First-principles data

otherwise H-covered Si(111), reaction GeH4(g) → GeH3* + H* (dissociative adsorption) at two neighbouring top atoms (bare Si and bare Si), 1.15 nm² cell; transition-state theory on rev-vdW-DF2//r²SCAN+rVV10 (remark: r2SCAN+rVV10 missed its lab check on barriers); log10 of the rate of crossing the barrier in s⁻¹ (from the gas at 1 Torr, per free site, 600 °C): 4.5; log10 of the rate of crossing the barrier in s⁻¹ (from the gas at 1 Torr, per free site, 800 °C): 4.3; log10 of the rate of crossing the barrier in s⁻¹ (from the gas at 1 Torr, per free site, 1000 °C): 4.2; log10 of the rate constant of crossing the barrier in s⁻¹ (from the adsorbed state, 400 °C): 10.8; log10 of the rate constant of crossing the barrier in s⁻¹ (from the adsorbed state, 600 °C): 11.0; log10 of the rate constant of crossing the barrier in s⁻¹ (from the adsorbed state, 800 °C): 11.1
a-SiO2 slab with a trimethylsilyloxy surface density of 2.1/nm² and a surface OH density of 2.1/nm², etch step (*O)3Si(OH) + HF(g) → (*O)3SiF + H2O(g) (HF replacing OH), Si center with Si-O distances of 1.60, 1.61, 1.62 and 1.65 Å before reaction, 1.62 Å bond cleaved, 1.45 nm² simulation cell; transition-state theory on HSE06-D3(BJ)//r²SCAN+rVV10 (remark: r2SCAN+rVV10 missed its lab check on barriers; one patch of a glass that a learned potential made; one site of one small amorphous model); log10 of the rate of crossing the barrier in s⁻¹ (from the gas at 1 Torr, per free site, 25 °C): -10.0; log10 of the rate of crossing the barrier in s⁻¹ (from the gas at 1 Torr, per free site, 250 °C): -4.8; log10 of the rate of crossing the barrier in s⁻¹ (from the gas at 1 Torr, per free site, 600 °C): -2.0; log10 of the rate constant of crossing the barrier in s⁻¹ (from the adsorbed state, 25 °C): -6.9; log10 of the rate constant of crossing the barrier in s⁻¹ (from the adsorbed state, 250 °C): 1.2; log10 of the rate constant of crossing the barrier in s⁻¹ (from the adsorbed state, 600 °C): 5.5
hydrogen-terminated Si(001)-2×1 surface, reaction PH3(g) + H* → PH2* + H2(g) (exchange with a surface group; the two bonds swap partners) at a surface Ge atom next to Ge, 2.36 nm² simulation cell; transition-state theory on ωB97M-V//r²SCAN+rVV10 with a CCSD(T) cluster correction (remark: not checked against measurements); log10 of the rate of crossing the barrier in s⁻¹ (from the gas at 1 Torr, per free site, 400 °C): -14.0; log10 of the rate of crossing the barrier in s⁻¹ (from the gas at 1 Torr, per free site, 600 °C): -10.0; log10 of the rate of crossing the barrier in s⁻¹ (from the gas at 1 Torr, per free site, 800 °C): -7.5; log10 of the rate of crossing the barrier in s⁻¹ (from the gas at 1 Torr, per free site, 1000 °C): -5.7; log10 of the rate constant of crossing the barrier in s⁻¹ (from the adsorbed state, 400 °C): -6.4; log10 of the rate constant of crossing the barrier in s⁻¹ (from the adsorbed state, 600 °C): -2.2
otherwise H-passivated Ge(001)-2×1 surface, reaction SiHCl3(g) → SiCl3* + H* (dissociative adsorption) at the two atoms of one dimer (bare Ge and bare Ge), 2.56 nm² simulation cell; transition-state theory on rev-vdW-DF2//r²SCAN+rVV10 (remark: r2SCAN+rVV10 missed its lab check on barriers); log10 of the rate of crossing the barrier in s⁻¹ (from the gas at 1 Torr, per free site, 300 °C): -1.4; log10 of the rate of crossing the barrier in s⁻¹ (from the gas at 1 Torr, per free site, 400 °C): -1.0; log10 of the rate of crossing the barrier in s⁻¹ (from the gas at 1 Torr, per free site, 500 °C): -0.7; log10 of the rate constant of crossing the barrier in s⁻¹ (from the adsorbed state, 300 °C): 6.8; log10 of the rate constant of crossing the barrier in s⁻¹ (from the adsorbed state, 400 °C): 7.5; log10 of the rate constant of crossing the barrier in s⁻¹ (from the adsorbed state, 500 °C): 8.1
(100) surface of HfF4 with one extra HfF4 unit, ligand transfer F* + SiCl2(CH3)2 → Cl* + SiFCl(CH3)2, which hands Cl to the added Hf atom (originally bonded to 6 F), in-plane supercell area: 1.52 nm2; transition-state theory on ωB97M-V//r²SCAN+rVV10 (remark: r2SCAN+rVV10 missed its lab check on barriers); log10 of the rate of crossing the barrier in s⁻¹ (from the gas at 1 Torr, per free site, 150 °C): -0.7; log10 of the rate of crossing the barrier in s⁻¹ (from the gas at 1 Torr, per free site, 250 °C): -0.6; log10 of the rate of crossing the barrier in s⁻¹ (from the gas at 1 Torr, per free site, 350 °C): -0.5; log10 of the rate constant of crossing the barrier in s⁻¹ (from the adsorbed state, 150 °C): 4.4; log10 of the rate constant of crossing the barrier in s⁻¹ (from the adsorbed state, 250 °C): 5.8; log10 of the rate constant of crossing the barrier in s⁻¹ (from the adsorbed state, 350 °C): 6.8
β-Si3N4(10-10) substrate with reactive-site densities of 4.5 NH2/nm² and 4.5 NH/nm², reaction NH2* + HCOOH → O2CH* + NH3 (surface group's replacement), 1.32 nm² simulation cell; transition-state theory on ωB97M-V//r²SCAN+rVV10 with a CCSD(T) cluster correction (remark: not checked against measurements; a barrierless path may exist); log10 of the rate of crossing the barrier in s⁻¹ (from the gas at 1 Torr, per free site, 100 °C): -3.3; log10 of the rate of crossing the barrier in s⁻¹ (from the gas at 1 Torr, per free site, 200 °C): -2.4; log10 of the rate of crossing the barrier in s⁻¹ (from the gas at 1 Torr, per free site, 300 °C): -1.9; log10 of the rate of crossing the barrier in s⁻¹ (from the gas at 1 Torr, per free site, 400 °C): -1.5; log10 of the rate constant of crossing the barrier in s⁻¹ (from the adsorbed state, 100 °C): -2.4; log10 of the rate constant of crossing the barrier in s⁻¹ (from the adsorbed state, 200 °C): 0.7
clean Si(001) 2×1, reaction PH3(g) → PH2* + H* (dissociative adsorption; PH2 goes to the Si atom and H to the C atom) at the two atoms of one dimer (bare Si and bare C), 2.36 nm² simulation cell; transition-state theory on rev-vdW-DF2//r²SCAN+rVV10 (remark: r2SCAN+rVV10 missed its lab check on barriers); log10 of the rate of crossing the barrier in s⁻¹ (from the gas at 1 Torr, per free site, 400 °C): 3.4; log10 of the rate of crossing the barrier in s⁻¹ (from the gas at 1 Torr, per free site, 600 °C): 3.2; log10 of the rate of crossing the barrier in s⁻¹ (from the gas at 1 Torr, per free site, 800 °C): 3.2; log10 of the rate of crossing the barrier in s⁻¹ (from the gas at 1 Torr, per free site, 1000 °C): 3.2
monolayer MoS2, with one top S in 16 missing, etch step HCl(g) → Cl (on 1 Mo) + H (on 2 Mo) (HCl splitting its H-Cl bond, starting over Mo and S), in-plane supercell area: 1.40 nm2; transition-state theory on r²SCAN+rVV10 (remark: not checked against measurements); log10 of the rate of crossing the barrier in s⁻¹ (from the gas at 1 Torr, per free site, 25 °C): -3.7; log10 of the rate of crossing the barrier in s⁻¹ (from the gas at 1 Torr, per free site, 250 °C): -0.9; log10 of the rate of crossing the barrier in s⁻¹ (from the gas at 1 Torr, per free site, 600 °C): 0.8; log10 of the rate constant of crossing the barrier in s⁻¹ (from the adsorbed state, 25 °C): 1.6; log10 of the rate constant of crossing the barrier in s⁻¹ (from the adsorbed state, 250 °C): 5.9
adsorbate-free rutile-type TiO2(110), etch step Br2(g) → Br (on 1 O) + Br (on 1 Ti) (Br2 breaking its Br-Br bond), in-plane supercell area: 1.15 nm2; transition-state theory on rev-vdW-DF2//r²SCAN+rVV10 (remark: not checked against measurements; sensitive to the slab's thickness); log10 of the rate of crossing the barrier in s⁻¹ (from the gas at 1 Torr, per free site, 25 °C): -4.5; log10 of the rate of crossing the barrier in s⁻¹ (from the gas at 1 Torr, per free site, 250 °C): -1.9; log10 of the rate of crossing the barrier in s⁻¹ (from the gas at 1 Torr, per free site, 600 °C): -0.3; log10 of the rate constant of crossing the barrier in s⁻¹ (from the adsorbed state, 25 °C): -2.8; log10 of the rate constant of crossing the barrier in s⁻¹ (from the adsorbed state, 250 °C): 3.6; log10 of the rate constant of crossing the barrier in s⁻¹ (from the adsorbed state, 600 °C): 7.0
hydroxylated β-Ga2O3(010), with 5.8 terminal OH and 5.8 bridging OH per nm², reaction O-H* + GaMe3 → O-GaMe2* + CH4 (first ligand exchange), 1.37 nm² cell; transition-state theory on r²SCAN+rVV10 (remark: this method missed its lab check on barriers); log10 of the rate of crossing the barrier in s⁻¹ (from the gas at 1 Torr, per free site, 200 °C): 3.3; log10 of the rate of crossing the barrier in s⁻¹ (from the gas at 1 Torr, per free site, 300 °C): 2.6; log10 of the rate of crossing the barrier in s⁻¹ (from the gas at 1 Torr, per free site, 400 °C): 2.2; log10 of the rate constant of crossing the barrier in s⁻¹ (from the adsorbed state, 100 °C): 4.1; log10 of the rate constant of crossing the barrier in s⁻¹ (from the adsorbed state, 200 °C): 6.0; log10 of the rate constant of crossing the barrier in s⁻¹ (from the adsorbed state, 300 °C): 7.2
clean Si(001)-2×1, with one Sn atom just under the site, reaction SiH4(g) → SiH3* + H* (dissociative adsorption) at the two atoms of one dimer (bare Si and bare Si), 2.36 nm² cell; transition-state theory on RPBE//r²SCAN+rVV10 (remark: r2SCAN+rVV10 missed its lab check on barriers); log10 of the rate of crossing the barrier in s⁻¹ (from the gas at 1 Torr, per free site, 400 °C): -0.1; log10 of the rate of crossing the barrier in s⁻¹ (from the gas at 1 Torr, per free site, 600 °C): 0.6; log10 of the rate of crossing the barrier in s⁻¹ (from the gas at 1 Torr, per free site, 800 °C): 1.1; log10 of the rate of crossing the barrier in s⁻¹ (from the gas at 1 Torr, per free site, 1000 °C): 1.5
clean Si0.75Ge0.25(001)-2×1, strained to the lattice of Si (−1.0%), reaction SiH2Cl2(g) → SiHCl2* + H* (dissociative adsorption) at the two atoms of one dimer (bare Ge and bare Ge), 2.36 nm² cell; transition-state theory on rev-vdW-DF2//r²SCAN+rVV10 (remark: r2SCAN+rVV10 missed its lab check on barriers; one random arrangement of the alloy); log10 of the rate of crossing the barrier in s⁻¹ (from the gas at 1 Torr, per free site, 400 °C): -0.6; log10 of the rate of crossing the barrier in s⁻¹ (from the gas at 1 Torr, per free site, 600 °C): -0.1; log10 of the rate of crossing the barrier in s⁻¹ (from the gas at 1 Torr, per free site, 800 °C): 0.3; log10 of the rate of crossing the barrier in s⁻¹ (from the gas at 1 Torr, per free site, 1000 °C): 0.6; log10 of the rate constant of crossing the barrier in s⁻¹ (from the adsorbed state, 400 °C): 7.3; log10 of the rate constant of crossing the barrier in s⁻¹ (from the adsorbed state, 600 °C): 8.3